DFT results

initially bare Cu(111), after adsorbing 6.1 F per nm², 0.66 nm² cell by r2SCAN+rVV10 (remark: from a provisional projection) → pre-modification mean ICOHP of the Cu-Cu back bonds that survive, at surface Cu that becomes bonded to 1 added F -0.86 eV, avg. ICOHP (Cu–Cu back bonds, intact), after modification, surface Cu bound to 1 added F -0.80 eV